Simulation summary

[DFT-HSE06] Rb2Ga2Se3S (P1, No. 1): hole effective mass mh* harmonically averaged over directions = 2.328 m₀
[HSEsol] CaMgAu2 (R-3m), (11-20) surface, 9.3 Å film: computed band gap = 0.00 eV
[DFT-HSE06] lanthanum titanium nitride (La3Ti2N6) (I4/mmm, No. 139), (101) surface, 3.9 Å thick film (remark: doubtful: it includes the strain energy of another functional's geometry): γ_surf = 1.12 J/m²
[rMS-RPBEl] intermetallic Sr2Pt4GaAl3 (P-4m2, No. 115): N(E) within ~0.4 eV of EF = 0.461 states/eV per atom
[HSE06+D3(BJ)] BiSF (Pnma, No. 62), free-standing 2D crystal, 1 layer thick: computed smallest valence-to-conduction band gap at the same k-point = 2.957 eV
[r2SCAN+rVV10] FeGe2 (I4/mcm), Sn substituting for Fe, 1 in 8: N(E) within ~0.4 eV of EF = 0.420 states/eV per atom, degree of spin polarisation around EF = 0.16 %, total spin magnetic moment of the cell = 12.8 Bohr magnetons, largest local spin magnetic moment μ_spin = 2.444 Bohr magnetons
[DFT-r2SCAN] intermetallic Ta2MnFe (P4/mmm, No. 123), Co atom occupying a Mn lattice site, sublattice concentration 1/8: a-axis length = 3.056 Å, lattice parameter c = 6.092 Å, average of the 8 shortest interatomic distances from the doping site = 2.650 Å, volumetric strain based on volume per atom = 0.182 %
[SevenNet-l3i5 (machine-learned potential)] Sc4Pd2Al (R-3m), neutral Al interstitial, 28-atom cell, from the pure elements: formation enthalpy = -1.17 eV
[DFT-r2SCAN] yttrium gold telluride (Y5AuTe4) (I4/m, No. 87), (001) surface, 12.1 Å thick film: γ_surf = 0.55 J/m²
[N12] CaMgRu2O6 (P312) (remark: not the ground state): ΔE_mix vs. P6322 CaRuO3 and P6322 MgRuO3 = 16.06 meV per atom, Voigt-Reuss-Hill Poisson ratio ν_VRH = 0.311, longitudinal wave velocity of the polycrystalline aggregate = 6.227 km/s, transverse sound velocity vt of the polycrystalline aggregate = 3.260 km/s, Debye temperature from elastic constants = 475.6 K
[DFT-HSE06] EuAgSeF, (101) film, about 11 Å thick, with Te for the outermost Se: ionization energy = 4.39 eV
[PET-MAD-S 1.6 (machine-learned potential)] ordered InTe0.5Se0.5 (R-3m, No. 166): bulk modulus = 46 GPa
[r2SCAN+D4] indium gallium phosphide (InGa6P7) (R3m, No. 160), neutral Ga vacancy (site 6 of 6), supercell of 42 atoms (remark: doubtful: the moment doesn't fit the electron count, so bands are partly filled on this k-mesh): total spin magnetic moment of the cell = 2.111 Bohr magnetons, largest local spin magnetic moment μ_spin = 0.311 Bohr magnetons
[HISS+SOC] rubidium potassium bismuth oxide (RbKBi2O4) (C2, No. 5): computed band gap = 3.38 eV
[LAK] half-Heusler MnRhSb: computed band gap = 0.00 eV
[DFT-HSE06] lanthanum platinum aluminum silicide (La2PtAl6Si4) (R-3m, No. 166) (remark: doubtful: it includes the strain energy of another functional's geometry): ΔHf = -0.63 eV per atom